r²SCAN predicts that a neutral O vacancy (2-fold site) in Ba2SrV2O8 [R-3m] (26-atom cell, from the pure elements) (remark: doubtful: the cell's symmetry or starting geometry may have kept it from a lower structure) has a defect formation enthalpy ΔH$_{f}$ of 5.5 eV.
MS-PBEl gives a neutral vacant Ca site in CaPt$_{3}$P [C2/m, monoclinic] (relative to the pure elements, supercell of 30 atoms) (remark: doubtful: it includes the strain energy of another functional's geometry) a defect formation enthalpy ΔH$_{f}$ of 3.9 eV.
PET-OMat-S (machine-learned potential) predicts that a neutral native S interstitial in TaNb$_{4}$Se$_{2}$S$_{2}$ [C2/m, monoclinic] (relative to the pure elements, supercell of 27 atoms) has a defect formation enthalpy ΔH$_{f}$ of 3.1 eV.
PET-OMAD-S (machine-learned potential) predicts that a neutral vacant Pt site (next to 4 Nb and 8 Pt) in NbPt$_{6}$Sn [P4/mmm, tetragonal] (relative to the pure elements, supercell of 32 atoms) has a defect formation enthalpy ΔH$_{f}$ of 1.9 eV.
GGA-PBEsol gives a neutral Se-on-Te antisite (next to 1 Cd and 3 Hg) in ordered Cd$_{0.4}$Hg$_{0.6}$Se$_{0.4}$Te$_{0.6}$ [Cm, monoclinic] (relative to the pure elements, supercell of 30 atoms) a defect formation enthalpy ΔH$_{f}$ of -0.2 eV.
rev-vdW-DF2 predicts that a neutral Nb vacancy (site 2 of 7) in TaNb7As2P6 [Cm] (32-atom cell, from the pure elements) (remark: doubtful: it includes the strain energy of another functional's geometry) has a defect formation enthalpy ΔH$_{f}$ of 4.2 eV.
MACE-MPA-0 (machine-learned potential) gives a neutral native Al interstitial in ZnAl$_{2}$Se$_{4}$ [P$\bar{4}$2m, tetragonal] (relative to the pure elements, supercell of 56 atoms) a defect formation enthalpy ΔH$_{f}$ of 1.8 eV.
rev-vdW-DF2 gives a neutral Cu-on-Sn antisite (site 1 of 3) in Ca2AgCu3Sn4 [P-4m2] (30-atom cell, from the pure elements) (remark: doubtful: it includes the strain energy of another functional's geometry) a defect formation enthalpy ΔH$_{f}$ of 0.2 eV.
r²SCAN gives a neutral As vacancy (site 1 of 3) in In4PAs3 [Pmn21] (32-atom cell, from the pure elements) (remark: doubtful) a defect formation enthalpy ΔH$_{f}$ of 2.7 eV.
r²SCAN gives a neutral vacant Ni site in NiCN$_{2}$ [Cmcm, orthorhombic] (relative to the pure elements, supercell of 32 atoms) (remark: doubtful: it includes the strain energy of another functional's geometry) a defect formation enthalpy ΔH$_{f}$ of 2.6 eV.
rVV10 predicts that a neutral vacant S site (site 4 of 6) in Ta$_{3}$WS$_{6}$Te$_{2}$ [P1, triclinic] (relative to the pure elements, supercell of 24 atoms) has a defect formation enthalpy ΔH$_{f}$ of 3.0 eV.
MACE-MPA-0 (machine-learned potential) gives a neutral vacant Pt site (9-fold site) in Ca$_{3}$Pt$_{4}$Si$_{2}$ [C2/m, monoclinic] (relative to the pure elements, supercell of 27 atoms) (remark: doubtful: it relaxed to a cell whose proportions differ from the given one's by over 8%) a defect formation enthalpy ΔH$_{f}$ of 1.9 eV.
r²SCAN predicts that a neutral vacant Fe site (site 3 of 6) in VFe$_{14}$Ir [Cmmm, orthorhombic] (relative to the pure elements, supercell of 32 atoms) (remark: doubtful) has a defect formation enthalpy ΔH$_{f}$ of 2.2 eV.
OFR2 gives a neutral Ar interstitial in ScRu2P2 [I4/mmm] (25-atom cell, from the pure elements) (remark: doubtful: it includes the strain energy of another functional's geometry) a defect formation enthalpy ΔH$_{f}$ of 8.4 eV.
r²SCAN gives a neutral Si-on-Hf antisite in HfSiO$_{4}$ [I4$_{1}$/amd, tetragonal] (relative to the pure elements, supercell of 36 atoms) (remark: doubtful) a defect formation enthalpy ΔH$_{f}$ of 7.8 eV.
GGA-PBEsol gives a neutral vacant Sb site in a sheet of InSbSe$_{3}$ (relative to the pure elements, supercell of 35 atoms) a defect formation enthalpy ΔH$_{f}$ of 2.0 eV.